Within r2SCAN+U, spinel ZnCo2O4 is found to have a net magnetic moment of 0.00 μB per atom.

EuIr2BeSi (space group I4mm) was studied in DFT (PBE), where its net magnetic moment equals 1.40 μB per atom.